First-principles data

| Formula | System | Method | TS bond length of the new H-Cl bond [Å] | TS bond length of the new Zr-O bond [Å] | Saddle-point distance R(O···H) of the bond broken in the reaction [Å] | Saddle-point distance R(Zr···Cl) of the bond broken in the reaction [Å] |
|---|---|---|---|---|---|---|
| OH-terminated α-cristobalite SiO₂(101) with 4.9 OH nm⁻² as single silanols | reaction Zr-O-H* + ZrCl4 → Zr-O-ZrCl3* + HCl (next cycle's ligand exchange; following O-H* + ZrCl4 → O-ZrCl3* + HCl and then O-ZrCl3* + H2O → O-ZrCl2(OH)* + HCl and then O-ZrCl2(OH)* + H2O → O-ZrCl(OH)2* + HCl and then O-ZrCl(OH)2* + H2O → O-Zr(OH)3* + HCl; the grafted Zr is bonded to one O and one OH of the surface), in-plane supercell area of 1.63 nm² | r2SCAN+rVV10 | 1.34 | 2.01 | 1.63 | 2.87 |